As on N's site in wurtzite AlN [P63mc] (charge +1, 1 unpaired electron) was studied in DFT-PBEsol (remark: its small supercell probably lowers the symmetry; from a small supercell, whose images affect the defect strongly; sensitive to a small gap between the defect's levels), where its smallest eigenvalue of the on-site force-constant matrix of As equals 14.0 eV/Å², its intermediate principal value of the onsite force-constant tensor Φ$_{ii}$ of the arsenic atom equals 18.0 eV/Å² and its As self-force constant along the stiffest principal axis equals 19.0 eV/Å². Within optB86b-vdW on r2SCAN geometries, Ti incorporated on the Co sublattice in cobalt disilicide [#225] (remark: not checked against measurements) is found to have a solution energy of Ti relative to bulk Ti and bulk Co of 2.18 eV. the asymmetric 35.4° grain boundary (1 -4 1)/(-11 -4 5) (Σ27) in fcc Ag was studied in LAK + Landauer transport (remark: the same calculation in r2SCAN missed its lab check), where its resistance-area product equals 0.152 fΩ m², its electron reflection coefficient R (mean), (1 $\bar{4}$ 1) side incidence equals 11.9 %, its electron reflection coefficient R (mean), ($\bar{1}$1 $\bar{4}$ 5) side incidence equals 11.6 % and its Landauer conductance per unit area equals 0.7711 ×10¹⁵ S/m². An O atom (bonded to 3 In and 1 Zn; 3.72 Å from the defect) at interstitial H (charge +1; as a hydroxyl; nearest metals In at 2.6 Å, In at 2.6 Å, In at 3.0 Å, Ga at 3.2 Å and In at 3.8 Å) in amorphous InGaZnO_x (In/Ga/Zn molar ratio 3/1/1) was studied in LAK on r2SCAN geometries (remark: such values missed their lab check; a learned potential made the glass), where its ¹⁷O NMR quadrupolar coupling parameter C_Q equals -1.94 MHz. The reaction HF(g) → HF(surface, split or whole) on α-Al$_{2}$O$_{3}$(0001) (initially bare) at a coverage of 5.1 HF/nm² (1.37 nm² cell) was studied in RPBE//r2SCAN+rVV10 (remark: not checked against measurements; a rebuilt layer, which a real surface needn't reach), where its ΔE$_{r}$ averaged over coverage from 0 to this value equals -1.89 eV and its incremental reaction energy, averaged from 2.9 per nm² up to this coverage equals -1.78 eV. The reaction O-Zr(NEtMe)3* + H2O → O-Zr(NEtMe)2(OH)* + HNEtMe (co-reactant's ligand exchange; following O-H* + Zr(NEtMe)4 → O-Zr(NEtMe)3* + HNEtMe; the grafted Zr is bonded to one O and one OH of the surface) on amorphous InGaZnO$_{4}$ with 6.9 OH/nm² (1.16 nm² cell) was studied in rev-vdW-DF2//r2SCAN+rVV10 (remark: r2SCAN+rVV10 missed its lab check on barriers; a barrierless path may exist; a lower path may exist; one patch of a glass that a learned potential made), where its activation energy from the adsorbed state equals 0.27 eV, its transition-state energy relative to the separated reactants equals -0.61 eV, its reverse activation energy from the adsorbed products equals 0.93 eV and its overall activation energy, largest rise from any state to a later one, with desorption included equals 0.52 eV. N on O's site in amorphous In-Ga-Zn oxide (In:Ga:Zn = 5:1:6) (at an O site originally bonded to Ga at 1.82 Å, In at 2.15 Å, In at 2.16 Å) was studied in DFT-r2SCAN (remark: a learned potential made the glass; not checked against measurements, and a related check on crystals missed; one site in one model; may include the glass's own relaxation), where its (+/-) CTL above the VBM equals 1.05 eV. Within HISS, a lattice vacancy in diamond (carbon) (net spin 3 μB at charge -1 and 2 μB at charge -2) (remark: from an extrapolated curve; such barriers missed their lab check, and real ones can be far lower) is found to have a classical electron-capture energy barrier from the crossing of the configuration-coordinate curves, initial charge -1 of 0.80 eV.